{"formula": "clean Ge(111)-(2×2) adatom reconstruction", "case": "neutral Se atom on Ge's site, surface supercell of 1.66 nm²", "xc": "HSE06-D3(BJ)//r²SCAN+rVV10", "remark": "r2SCAN+rVV10 missed its lab check; includes a rearrangement of the surface", "sixth-to-top-layer segregation energy for the site under an adatom, negative if favorable [eV]": -1.97}